When Ba2Fe4S3Se3 in Amm2 is calculated with r2SCAN (remark: doubtful), the DOS near E$_F$ (about ±0.4 eV) is 0.536 states/eV per atom.
We ran LCBOP (force field) on a freestanding sheet of C (+2% uniaxial strain in its plane, at right angles to a shortest lattice vector) and found that its strain energy E$_s$ is 9.882 meV per atom and its 2D uniaxial stress σ (positive in tension) is 5.961 N/m.